Relaxed structures from a DFT study of these cases:
- bis(acetylacetonato)dioxomolybdenum adsorbed on a full inhibitor layer of bis(dimethylamino)dimethylsilane (bound by SiMe2(NMe2)2 + H* → SiC4H12N* + C2H7N; 1.8 per nm²) on amorphous Al2O3 with 7.2 OH per nm²
- the reaction O-H* + MoO2(acac)2 → O-MoO2(acac)* + Hacac (MoO2(acac)2 = bis(acetylacetonato)dioxomolybdenum) at a full inhibitor layer of bis(dimethylamino)dimethylsilane (bound by SiMe2(NMe2)2 + H* → SiC4H12N* + C2H7N; 1.8 per nm²) on amorphous Al2O3 with 7.2 OH per nm²
- the reaction O-[C4H12NSi]* + MoO2(acac)2 → O-MoO(acac)2(O[C4H12NSi])* (MoO2(acac)2 = bis(acetylacetonato)dioxomolybdenum) at a full inhibitor layer of bis(dimethylamino)dimethylsilane (bound by SiMe2(NMe2)2 + H* → SiC4H12N* + C2H7N; 1.8 per nm²) on amorphous Al2O3 with 7.2 OH per nm²
- bis(acetylacetonato)dioxomolybdenum adsorbed on a full inhibitor layer of bis(dimethylamino)dimethylsilane (bound by SiMe2(NMe2)2 + H* → SiC4H12N* + C2H7N; 1.8 per nm²), less one molecule per cell, on amorphous Al2O3 with 7.2 OH per nm²
- the reaction O-H* + MoO2(acac)2 → O-MoO2(acac)* + Hacac (MoO2(acac)2 = bis(acetylacetonato)dioxomolybdenum) at a full inhibitor layer of bis(dimethylamino)dimethylsilane (bound by SiMe2(NMe2)2 + H* → SiC4H12N* + C2H7N; 1.8 per nm²), less one molecule per cell, on amorphous Al2O3 with 7.2 OH per nm²
- the reaction O-[C4H12NSi]* + MoO2(acac)2 → O-MoO(acac)2(O[C4H12NSi])* (MoO2(acac)2 = bis(acetylacetonato)dioxomolybdenum) at a full inhibitor layer of bis(dimethylamino)dimethylsilane (bound by SiMe2(NMe2)2 + H* → SiC4H12N* + C2H7N; 1.8 per nm²), less one molecule per cell, on amorphous Al2O3 with 7.2 OH per nm²

They can include metastable forms and reference structures, such as a clean host or a free molecule. Learned potentials proposed many of the starting structures, and made any amorphous part.

A slab (Al36C14H39MoNO67Si), relaxed in r2SCAN+rVV10 with the first 52 atoms held:
159
Lattice="10.3634 0 0 -0.0736 10.699 0 0 0 30" pbc="T T F"
H 0.559 4.656 6
H 9.607 0.713 6.199
H 5.632 10.403 6.731
O 0.467 5.129 6.829
O 9.748 10.666 6.761
H 9.216 6.821 7.071
O 5.081 10.394 7.52
H 5.85 3.325 7.611
H 1.074 0.032 7.696
O 8.667 6.339 7.703
O 9.895 2.857 7.856
O 7.309 9.059 7.923
O 7.394 1.112 8.008
O 5.21 2.731 8.013
O 2.407 3.369 8.13
Al 9.449 4.684 8.081
Al 1.776 5.05 8.104
O 2.843 6.349 8.106
Al 8.641 10.293 8.097
O 1.708 0.529 8.281
Al 1.059 2.227 8.485
Al 5.694 1.061 8.626
O 7.882 4.029 8.639
O 9.609 8.793 8.656
Al 8.473 2.212 8.85
Al 5.698 9.097 8.78
Al 8.071 7.672 8.858
O 3.776 9.044 9.201
Al 3.864 3.176 9.336
O 0.419 4.942 9.326
O 9.387 0.712 9.424
Al 3.141 7.388 9.432
O 4.031 1.361 9.509
O 6.329 7.542 9.528
Al 2.936 10.63 9.5
O 5.972 10.427 9.972
Al 6.879 4.149 10.114
O 0.801 2.328 10.245
O 5.134 4.168 10.174
Al 10.305 8.272 10.16
O 1.593 7.613 10.329
O 9.011 7.104 10.36
O 7.605 2.534 10.503
O 2.728 4.054 10.619
Al 0.226 0.58 10.739
O 4.096 6.629 10.674
Al 0.954 4.024 10.781
O 1.936 10.629 10.955
O 7.274 5.504 11.122
Al 5.875 6.843 11.183
O 9.971 9.604 11.252
Al 4.009 4.947 11.604
Al 5.899 10.125 11.645
Al 8.891 5.934 11.698
O 10.058 4.545 11.961
Al 8.022 1.809 12.083
Al 1.982 7.269 12.09
O 9.761 1.349 12.196
O 6.362 8.436 12.183
O 4.389 10.526 12.498
O 6.949 0.515 12.552
O 2.471 5.649 12.575
O 5.235 5.966 12.62
O 0.254 7.427 12.668
Al 2.548 10.376 12.696
O 4.505 3.569 12.778
Al 10.074 9.13 12.899
O 2.722 8.525 13.081
O 7.615 3.09 13.201
O 2.29 1.425 13.31
O 8.609 5.925 13.508
O 0.871 10.216 13.535
Al 0.402 1.201 13.69
Al 3.47 2.587 13.816
Al 5.995 3.305 13.8
Al 9.69 4.372 13.812
Al 7.043 8.5 13.858
O 8.793 8.62 13.964
Al 5.249 0.185 14.086
Al 2.264 5.367 14.323
Al 5.118 6.137 14.323
O 0.285 2.898 14.39
O 5.027 1.885 14.492
O 0.543 5.515 14.541
Al 9.945 7.043 14.455
H 1.251 3.25 14.696
O 9.364 0.893 14.847
O 2.589 3.731 14.789
O 6.482 7.138 14.803
O 6.562 9.973 14.773
O 6.033 4.705 14.923
O 3.491 6.576 14.885
O 3.797 9.977 14.933
Al 2.812 8.346 14.981
Al 7.63 5.621 15.081
O 0.955 8.033 15.193
O 8.657 4.143 15.333
Al 7.99 10.673 15.607
Al 9.124 2.484 15.747
O 8.835 6.738 15.94
H 3.807 10.354 15.902
H 0.896 8.088 16.159
O 7.556 1.595 16.293
H 8.537 7.582 16.333
H 2.631 1.763 16.669
O 2.814 8.414 16.781
O 8.414 9.471 16.787
H 1.735 0.243 16.882
H 7.356 1.696 17.243
O 10.061 2.336 17.23
C 2.51 0.884 17.313
H 4.981 1.876 17.339
H 5.933 8.648 17.302
N 3.78 0.153 17.417
H 8.803 9.775 17.609
C 4.815 1.009 17.987
Si 3.582 9.169 17.972
H 5.754 0.463 18.084
H 6.225 4.27 18.062
C 5.308 8.506 18.188
H 2.158 1.236 18.286
H 10.021 5.692 18.355
H 5.23 7.427 18.36
O 8.885 4.544 18.47
O -0.028 6.616 18.608
H 2.644 5.66 18.772
O 7.988 1.834 18.946
C 7.913 5.216 18.929
H 4.536 1.378 18.985
Mo 9.649 2.312 19.006
H 5.831 8.945 19.042
H 10.201 9.125 18.958
C 6.569 4.575 19.056
O 1.034 3.583 19.152
C 9.303 7.206 19.165
C 8.09 6.567 19.309
H 3.503 4.289 19.461
H 5.839 5.252 19.496
O 0.104 0.954 19.626
H 6.654 3.658 19.643
C 9.557 8.582 19.648
C 2.667 9.092 19.595
H 1.856 9.822 19.641
C 2.766 5.065 19.682
H 7.258 7.122 19.713
H 2.241 8.099 19.76
H 8.632 9.13 19.82
C 1.459 4.411 20.007
H 3.348 9.31 20.423
H 3.126 5.705 20.486
H 10.11 8.54 20.592
O 9.319 3.244 20.845
C 0.768 4.73 21.187
C 9.926 4.135 21.536
H 1.19 5.47 21.851
H 8.229 4.879 22.569
C 9.23 4.513 22.808
H 9.105 3.623 23.427
H 9.772 5.273 23.365

A slab (Al36C9H31MoNO65Si), relaxed in r2SCAN+rVV10 with the first 52 atoms held:
144
Lattice="10.3634 0 0 -0.0736 10.699 0 0 0 30" pbc="T T F"
H 0.559 4.656 6
H 9.607 0.713 6.199
H 5.632 10.403 6.731
O 0.467 5.129 6.829
O 9.748 10.666 6.761
H 9.216 6.821 7.071
O 5.081 10.394 7.52
H 5.85 3.325 7.611
H 1.074 0.032 7.696
O 8.667 6.339 7.703
O 9.895 2.857 7.856
O 7.309 9.059 7.923
O 7.394 1.112 8.008
O 5.21 2.731 8.013
O 2.407 3.369 8.13
Al 9.449 4.684 8.081
Al 1.776 5.05 8.104
O 2.843 6.349 8.106
Al 8.641 10.293 8.097
O 1.708 0.529 8.281
Al 1.059 2.227 8.485
Al 5.694 1.061 8.626
O 7.882 4.029 8.639
O 9.609 8.793 8.656
Al 8.473 2.212 8.85
Al 5.698 9.097 8.78
Al 8.071 7.672 8.858
O 3.776 9.044 9.201
Al 3.864 3.176 9.336
O 0.419 4.942 9.326
O 9.387 0.712 9.424
Al 3.141 7.388 9.432
O 4.031 1.361 9.509
O 6.329 7.542 9.528
Al 2.936 10.63 9.5
O 5.972 10.427 9.972
Al 6.879 4.149 10.114
O 0.801 2.328 10.245
O 5.134 4.168 10.174
Al 10.305 8.272 10.16
O 1.593 7.613 10.329
O 9.011 7.104 10.36
O 7.605 2.534 10.503
O 2.728 4.054 10.619
Al 0.226 0.58 10.739
O 4.096 6.629 10.674
Al 0.954 4.024 10.781
O 1.936 10.629 10.955
O 7.274 5.504 11.122
Al 5.875 6.843 11.183
O 9.971 9.604 11.252
Al 4.009 4.947 11.604
Al 5.905 10.125 11.646
Al 8.89 5.937 11.7
O 10.056 4.547 11.96
Al 8.027 1.807 12.081
Al 1.982 7.27 12.09
O 9.764 1.347 12.196
O 6.363 8.433 12.18
O 6.966 0.507 12.548
O 4.394 10.524 12.497
O 2.469 5.648 12.572
O 5.232 5.967 12.62
O 0.254 7.426 12.672
Al 2.551 10.373 12.701
O 4.508 3.568 12.774
Al 10.069 9.128 12.898
O 2.726 8.521 13.081
O 7.628 3.084 13.211
O 2.284 1.426 13.308
O 8.604 5.928 13.511
O 0.872 10.209 13.536
Al 0.4 1.191 13.689
Al 3.466 2.589 13.81
Al 5.998 3.299 13.8
Al 9.68 4.377 13.81
Al 7.039 8.493 13.855
O 8.789 8.617 13.963
Al 5.229 0.179 14.096
Al 2.261 5.368 14.318
Al 5.115 6.132 14.323
O 0.269 2.893 14.377
O 5.02 1.883 14.486
O 0.54 5.513 14.543
Al 9.943 7.043 14.459
H 1.221 3.243 14.692
O 9.359 0.871 14.846
O 2.589 3.732 14.789
O 6.477 7.135 14.807
O 6.542 9.96 14.77
O 6.032 4.701 14.915
O 3.487 6.578 14.884
O 3.752 10.008 14.923
Al 2.816 8.353 14.984
Al 7.623 5.623 15.095
O 0.961 8.032 15.199
O 8.659 4.153 15.343
Al 7.97 10.664 15.604
Al 9.09 2.47 15.707
O 8.835 6.745 15.946
H 3.705 10.435 15.885
O 7.511 1.6 16.21
H 0.89 8.09 16.162
H 8.538 7.596 16.326
H 2.344 1.789 16.644
H 1.573 0.198 16.804
O 2.85 8.429 16.789
O 8.4 9.463 16.783
H 7.145 1.908 17.054
H 4.703 2.055 17.218
O 9.998 2.362 17.206
H 3.219 4.439 17.239
C 2.291 0.885 17.261
N 3.616 0.254 17.351
H 5.917 8.873 17.379
H 8.865 9.733 17.576
H 3.273 6.178 17.652
C 4.593 1.201 17.893
H 5.563 0.717 18.006
C 3.01 5.184 18.01
Si 3.536 9.285 17.972
H 1.906 1.191 18.239
C 5.293 8.75 18.268
C 1.568 5.098 18.393
H 1.256 7.219 18.368
O 7.757 3.088 18.497
H 5.29 7.685 18.519
O 1.102 3.942 18.609
C 0.795 6.261 18.557
Mo 9.46 3.178 18.76
H 8.258 7.558 18.814
H 4.287 1.582 18.876
H 3.623 4.928 18.878
C 9.881 6.212 19.08
H 5.772 9.277 19.097
O 9.227 5.12 19.314
H 9.767 8.339 19.358
H 1.524 9.534 19.42
C 9.14 7.454 19.451
C 2.566 9.236 19.561
H 2.575 8.248 20.025
O 9.791 2.158 20.067
H 3.003 9.937 20.279
H 8.784 7.369 20.479

A slab (Al36C4H25NO61Si), relaxed in r2SCAN+rVV10 with the first 52 atoms held:
128
Lattice="10.3634 0 0 -0.0736 10.699 0 0 0 27.5" pbc="T T F"
H 0.559 4.656 6
H 9.607 0.713 6.199
H 5.632 10.403 6.731
O 0.467 5.129 6.829
O 9.748 10.666 6.761
H 9.216 6.821 7.071
O 5.081 10.394 7.52
H 5.85 3.325 7.611
H 1.074 0.032 7.696
O 8.667 6.339 7.703
O 9.895 2.857 7.856
O 7.309 9.059 7.923
O 7.394 1.112 8.008
O 5.21 2.731 8.013
O 2.407 3.369 8.13
Al 9.449 4.684 8.081
Al 1.776 5.05 8.104
O 2.843 6.349 8.106
Al 8.641 10.293 8.097
O 1.708 0.529 8.281
Al 1.059 2.227 8.485
Al 5.694 1.061 8.626
O 7.882 4.029 8.639
O 9.609 8.793 8.656
Al 8.473 2.212 8.85
Al 5.698 9.097 8.78
Al 8.071 7.672 8.858
O 3.776 9.044 9.201
Al 3.864 3.176 9.336
O 0.419 4.942 9.326
O 9.387 0.712 9.424
Al 3.141 7.388 9.432
O 4.031 1.361 9.509
O 6.329 7.542 9.528
Al 2.936 10.63 9.5
O 5.972 10.427 9.972
Al 6.879 4.149 10.114
O 0.801 2.328 10.245
O 5.134 4.168 10.174
Al 10.305 8.272 10.16
O 1.593 7.613 10.329
O 9.011 7.104 10.36
O 7.605 2.534 10.503
O 2.728 4.054 10.619
Al 0.226 0.58 10.739
O 4.096 6.629 10.674
Al 0.954 4.024 10.781
O 1.936 10.629 10.955
O 7.274 5.504 11.122
Al 5.875 6.843 11.183
O 9.971 9.604 11.252
Al 4.009 4.947 11.604
Al 5.881 10.121 11.642
Al 8.892 5.934 11.7
O 10.054 4.545 11.951
Al 8.01 1.817 12.089
Al 1.99 7.264 12.083
O 9.74 1.327 12.214
O 6.366 8.452 12.197
O 4.384 10.535 12.506
O 6.882 0.552 12.579
O 2.475 5.644 12.567
O 5.236 5.969 12.619
O 0.27 7.416 12.659
Al 2.55 10.395 12.687
O 4.511 3.567 12.771
Al 10.1 9.118 12.894
O 2.724 8.535 13.068
O 7.625 3.12 13.18
O 2.309 1.423 13.332
O 8.611 5.922 13.508
O 0.875 10.227 13.531
Al 0.398 1.207 13.713
Al 3.493 2.587 13.835
Al 6.008 3.336 13.785
Al 9.674 4.363 13.807
Al 7.064 8.515 13.879
O 8.813 8.605 13.938
Al 5.356 0.235 14.043
O 0.305 2.919 14.335
Al 2.267 5.353 14.312
Al 5.127 6.149 14.323
O 5.07 1.911 14.502
O 0.547 5.516 14.536
Al 9.955 7.042 14.457
H 1.25 3.253 14.655
O 2.622 3.737 14.802
O 6.488 7.15 14.805
O 6.631 10.005 14.799
O 9.421 0.923 14.948
O 6.041 4.72 14.918
O 3.486 6.573 14.864
Al 2.829 8.33 14.941
O 3.91 9.957 14.916
Al 7.64 5.627 15.089
O 0.961 8.065 15.192
O 8.653 4.133 15.338
Al 8.063 10.649 15.674
Al 9.188 2.521 15.874
O 8.848 6.737 15.94
H 3.929 10.033 15.884
H 0.738 8.384 16.093
H 8.539 7.591 16.317
O 7.646 1.556 16.404
O 3.045 8.523 16.704
O 8.501 9.374 16.755
H 7.071 1.756 17.142
H 9.394 9.341 17.126
H 1.044 5.974 17.209
O 10.171 2.552 17.284
H 0.337 3.327 17.472
H 1.644 10.679 17.526
H 2.736 5.577 17.551
C 1.87 6.144 17.906
Si 2.314 7.956 18.024
H 0.115 0.15 18.228
N 0.784 8.855 18.151
C 0.985 10.304 18.31
H 1.583 5.73 18.876
H 10.014 7.297 19.008
C 10.246 8.346 19.193
H 9.306 8.903 19.187
H 1.424 10.56 19.286
H 4.296 7.666 19.455
C 3.387 8.27 19.516
H 3.694 9.316 19.573
H 0.315 8.44 20.2
H 2.884 8.013 20.451

A slab (Al36C14H39MoNO67Si), relaxed in r2SCAN+rVV10 with the first 52 atoms held:
159
Lattice="10.3634 0 0 -0.0736 10.699 0 0 0 30" pbc="T T F"
H 0.559 4.656 6
H 9.607 0.713 6.199
H 5.632 10.403 6.731
O 0.467 5.129 6.829
O 9.748 10.666 6.761
H 9.216 6.821 7.071
O 5.081 10.394 7.52
H 5.85 3.325 7.611
H 1.074 0.032 7.696
O 8.667 6.339 7.703
O 9.895 2.857 7.856
O 7.309 9.059 7.923
O 7.394 1.112 8.008
O 5.21 2.731 8.013
O 2.407 3.369 8.13
Al 9.449 4.684 8.081
Al 1.776 5.05 8.104
O 2.843 6.349 8.106
Al 8.641 10.293 8.097
O 1.708 0.529 8.281
Al 1.059 2.227 8.485
Al 5.694 1.061 8.626
O 7.882 4.029 8.639
O 9.609 8.793 8.656
Al 8.473 2.212 8.85
Al 5.698 9.097 8.78
Al 8.071 7.672 8.858
O 3.776 9.044 9.201
Al 3.864 3.176 9.336
O 0.419 4.942 9.326
O 9.387 0.712 9.424
Al 3.141 7.388 9.432
O 4.031 1.361 9.509
O 6.329 7.542 9.528
Al 2.936 10.63 9.5
O 5.972 10.427 9.972
Al 6.879 4.149 10.114
O 0.801 2.328 10.245
O 5.134 4.168 10.174
Al 10.305 8.272 10.16
O 1.593 7.613 10.329
O 9.011 7.104 10.36
O 7.605 2.534 10.503
O 2.728 4.054 10.619
Al 0.226 0.58 10.739
O 4.096 6.629 10.674
Al 0.954 4.024 10.781
O 1.936 10.629 10.955
O 7.274 5.504 11.122
Al 5.875 6.843 11.183
O 9.971 9.604 11.252
Al 4.009 4.947 11.604
Al 5.92 10.131 11.646
Al 8.885 5.922 11.7
O 10.06 4.546 11.961
Al 8.044 1.82 12.079
Al 1.992 7.27 12.08
O 9.774 1.335 12.219
O 6.375 8.434 12.168
O 6.981 0.524 12.533
O 4.4 10.529 12.492
O 2.469 5.652 12.566
O 5.23 5.971 12.624
O 0.286 7.452 12.708
Al 2.554 10.399 12.698
O 4.511 3.57 12.769
Al 10.076 9.147 12.898
O 2.743 8.529 13.059
O 7.647 3.118 13.185
O 2.297 1.435 13.316
O 8.62 5.931 13.51
O 0.885 10.21 13.551
Al 0.404 1.195 13.731
Al 3.479 2.598 13.83
Al 6.016 3.316 13.775
Al 9.667 4.356 13.824
Al 7.05 8.491 13.842
O 8.803 8.652 13.974
Al 5.224 0.202 14.082
Al 2.266 5.365 14.309
Al 5.13 6.13 14.333
O 0.286 2.9 14.383
O 5.051 1.9 14.476
O 0.548 5.51 14.547
Al 9.978 7.047 14.468
H 1.223 3.245 14.689
O 6.512 9.961 14.717
O 2.62 3.752 14.798
O 6.498 7.134 14.787
O 9.391 0.877 14.927
O 6.045 4.7 14.916
O 3.49 6.589 14.868
Al 2.836 8.348 14.909
O 3.699 10.037 14.895
Al 7.64 5.633 15.1
O 1.03 8.025 15.289
O 8.65 4.138 15.358
Al 7.969 10.628 15.558
H 3.587 10.464 15.787
Al 9.09 2.476 15.86
O 8.866 6.754 15.926
O 7.497 1.546 16.214
H 8.57 7.615 16.296
H 0.892 8.037 16.251
O 3.185 8.466 16.738
O 8.223 9.37 16.746
O 3.592 0.934 16.932
H 6.853 1.685 16.92
H 4.715 3.652 17.014
H 7.38 9.149 17.164
H 3.002 3.348 17.274
O 9.913 2.379 17.365
C 4.276 1.673 17.649
O 5.281 6.95 17.585
H 0.128 3.074 17.673
C 3.994 3.151 17.672
O 5.457 9.639 17.923
H 0.984 4.793 17.967
Mo 4.168 8.082 18.167
C 5.389 1.244 18.468
H 8.445 7.623 18.483
H 9.771 9.472 18.458
C 5.851 10.684 18.599
H 4.121 3.584 18.665
H 9.079 5.999 18.681
N 0.145 7.552 18.845
H 1.138 9.408 18.793
O 2.876 6.983 18.946
C 9.159 7.022 19.046
H 7.973 0.336 19.126
H 5.861 2.014 19.071
C 1.081 4.818 19.057
C 0.171 8.997 19.075
H 1.916 4.178 19.342
O 3.232 9.663 19.295
H 0.17 4.413 19.5
Si 1.398 6.58 19.545
C 7.034 10.49 19.513
H 7.291 9.435 19.588
H 1.885 0.848 19.962
H 8.845 7.048 20.104
O 5.164 7.924 20.075
H -0.023 9.262 20.13
H 6.879 0.18 20.507
C 3.341 10.139 20.46
C 2.585 0.652 20.772
H 3.243 1.517 20.891
C 5.046 8.525 21.19
C 1.503 6.79 21.397
C 4.19 9.599 21.437
H 2.045 0.521 21.712
H 1.738 7.824 21.66
H 2.288 6.158 21.818
H 0.559 6.523 21.878
H 6.987 8.212 21.983
C 5.951 8.027 22.279
H 5.837 6.947 22.377
H 4.203 10.055 22.417
H 5.759 8.509 23.235

A slab (Al36C14H39MoNO67Si), relaxed in r2SCAN+rVV10 with the first 52 atoms held:
159
Lattice="10.3634 0 0 -0.0736 10.699 0 0 0 30" pbc="T T F"
H 0.559 4.656 6
H 9.607 0.713 6.199
H 5.632 10.403 6.731
O 0.467 5.129 6.829
O 9.748 10.666 6.761
H 9.216 6.821 7.071
O 5.081 10.394 7.52
H 5.85 3.325 7.611
H 1.074 0.032 7.696
O 8.667 6.339 7.703
O 9.895 2.857 7.856
O 7.309 9.059 7.923
O 7.394 1.112 8.008
O 5.21 2.731 8.013
O 2.407 3.369 8.13
Al 9.449 4.684 8.081
Al 1.776 5.05 8.104
O 2.843 6.349 8.106
Al 8.641 10.293 8.097
O 1.708 0.529 8.281
Al 1.059 2.227 8.485
Al 5.694 1.061 8.626
O 7.882 4.029 8.639
O 9.609 8.793 8.656
Al 8.473 2.212 8.85
Al 5.698 9.097 8.78
Al 8.071 7.672 8.858
O 3.776 9.044 9.201
Al 3.864 3.176 9.336
O 0.419 4.942 9.326
O 9.387 0.712 9.424
Al 3.141 7.388 9.432
O 4.031 1.361 9.509
O 6.329 7.542 9.528
Al 2.936 10.63 9.5
O 5.972 10.427 9.972
Al 6.879 4.149 10.114
O 0.801 2.328 10.245
O 5.134 4.168 10.174
Al 10.305 8.272 10.16
O 1.593 7.613 10.329
O 9.011 7.104 10.36
O 7.605 2.534 10.503
O 2.728 4.054 10.619
Al 0.226 0.58 10.739
O 4.096 6.629 10.674
Al 0.954 4.024 10.781
O 1.936 10.629 10.955
O 7.274 5.504 11.122
Al 5.875 6.843 11.183
O 9.971 9.604 11.252
Al 4.009 4.947 11.604
Al 8.884 5.927 11.694
Al 5.934 10.137 11.664
O 10.057 4.553 11.958
Al 8.068 1.805 12.067
Al 1.983 7.281 12.084
O 9.804 1.351 12.217
O 6.355 8.421 12.177
O 7.112 0.438 12.493
O 2.454 5.654 12.548
O 5.232 5.952 12.613
O 4.422 10.517 12.569
O 0.272 7.462 12.705
Al 2.546 10.388 12.695
O 4.511 3.552 12.773
Al 10.056 9.157 12.9
O 2.748 8.528 13.082
O 7.637 3.087 13.181
O 2.313 1.414 13.327
O 8.614 5.943 13.504
O 0.879 10.211 13.54
Al 0.419 1.2 13.73
Al 3.483 2.583 13.84
Al 6.015 3.296 13.772
Al 9.675 4.368 13.814
Al 7.031 8.504 13.846
O 8.785 8.667 13.986
Al 5.144 0.153 14.207
Al 2.254 5.356 14.285
Al 5.125 6.118 14.314
O 0.288 2.913 14.354
O 5.057 1.881 14.497
O 0.543 5.527 14.546
Al 9.959 7.056 14.463
H 1.23 3.248 14.676
O 2.604 3.748 14.766
O 3.485 6.561 14.838
O 6.478 7.134 14.788
O 6.505 9.969 14.758
O 9.421 0.884 14.947
O 6.041 4.692 14.906
Al 2.817 8.308 14.941
O 3.65 10.005 15.029
Al 7.63 5.633 15.083
O 8.642 4.146 15.334
O 0.988 8.063 15.257
Al 7.996 10.625 15.569
Al 9.107 2.492 15.838
O 8.845 6.76 15.927
H 3.45 10.518 15.866
H 0.804 8.292 16.177
O 7.548 1.535 16.261
H 8.544 7.623 16.291
O 3.228 1.27 16.716
O 8.386 9.389 16.744
H 6.765 1.739 16.795
O 3.087 8.2 16.768
H 4.242 4.022 16.869
O 10.037 2.576 17.291
H 2.586 3.635 17.33
C 3.951 1.991 17.426
H 0.025 3.446 17.482
H 7.762 9.258 17.462
C 3.63 3.456 17.579
H 9.817 5.616 17.918
O 4.71 9.946 17.914
C 5.119 1.546 18.14
O 5.264 7.291 18.164
C 5.44 0.232 18.418
Mo 3.824 8.155 18.38
H 1.129 1.262 18.54
H 3.87 3.821 18.577
H 9.882 8.204 18.563
H 5.689 2.304 18.669
H 7.541 0.312 18.828
O 2.196 9.563 18.861
C 9.701 5.489 19.003
H 8.625 5.527 19.214
O 2.761 6.866 19.206
H 10.051 4.497 19.291
C 6.555 10.636 19.301
H 0.112 0.19 19.446
C 1.045 0.757 19.507
H 6.644 9.566 19.482
C 9.797 7.83 19.593
C 2.111 10.512 19.688
H 1.855 3.916 19.752
N 0.025 6.516 19.769
H 8.73 7.797 19.849
H 10.28 8.557 20.247
H 6.537 0.454 20.257
H 0.978 1.497 20.303
Si 1.636 6.341 20.317
O 4.344 8.765 20.317
C 1.974 4.539 20.639
C 3.014 10.674 20.764
H 2.999 4.413 20.996
C 4.016 9.763 21.057
H 2.931 0.801 21.444
H 1.297 4.163 21.411
H 1.719 8.394 21.744
C 1.893 7.325 21.875
H 2.921 7.2 22.221
H 5.843 9.726 22.163
C 4.777 9.863 22.345
H 1.221 6.962 22.656
H 4.674 0.11 22.852
H 4.458 9.049 23.002
